Formula & Space group & System & Method & Result \\
\hline
CaIn6Ga & P4/mmm & neutral In vacancy (site 2 of 2), 32-atom cell & r²SCAN & density of states within about 0.4 eV of the Fermi level 0.448 states/eV per atom \\
Al1 Fe2 Zn1 & I4/mmm & - & GGA-PBEsol & density of states within about 0.4 eV of the Fermi level 0.757 states/eV per atom; spin polarisation near the Fermi level -58.12 %; largest spin moment on one atom 2.097 μB \\